Within MACE-MPA-0 (machine-learned potential), V2AlTiC4 in C2/m is found to have a B0 of 264 GPa.

Zn2AuMg in I-4m2 was studied in PBEsol (remark: without LO-TO splitting), where its highest phonon wavenumber at q = 0 (without LO–TO splitting) equals 265 cm-1.

Within HSE12s, Ga4Al2N5P in Cm is found to have a computed widest DOS gap near the Fermi level EF of 1.019 eV and a computed energy separation between the highest filled and lowest empty states of 1.019 eV.

Al5CuNi2 in R3m was studied in MACE-MPA-0 (machine-learned potential), where its B0 equals 104 GPa.

A Zn substitutional on Si (ZnSi) in Ni2La2GeSi in P4mm (1 in 4) was studied in PBEsol, where its substitution energy equals 1.20 eV.

Within TASK, PtMnBaO6 in P312 is found to have a max. atomic spin moment ms of 2.872 μB.

Within PBEsol, the (110) surface of MoFe2Al in Fm-3m (8.2 Å film) (remark: not the ground state) is found to have an average distance from each atom to its closest neighbor of 2.416 Å, a slab thickness between the outermost nuclei of 6.497 Å and a minimum interatomic distance of 2.354 Å.

Within SevenNet-l3i5 (machine-learned potential), Zn substituting for Mg (site 1 of 2) in Mg3Pt12Ag in P4/mmm (1 in 6) is found to have a substitution energy of 1.01 eV.